Computed values

According to r2SCAN, B4 Hf1 Mo1 in Immm has a ΔH_f of -0.70 eV per atom.
According to r2SCAN, As2 K2 Mg1 O7 in P-421m has a ΔH_f of -1.96 eV per atom.